* amorphous Mg0.7Ba0.3O1 on GaN: dielectric-dependent PBE0 (remark: a learned potential made the glass) computed forbidden gap width of the dielectric 5.079 eV